HSE with spin-orbit coupling, exact exchange interpolated by composition predicts that GaIn3As3Sb at −1.2% strain has a height of the lowest X or L valley of 0.527 eV.
HSE06 defect energies with mass action predicts that WS2, doped with 10^20.27 cm⁻³ Nb, grown at 900 °C with anion share 0.4 has a log10 of the holes per cm³ of 19.54, a log10 of the solubility per cm³ of 20.32 and a supersaturation of -0.0786 eV.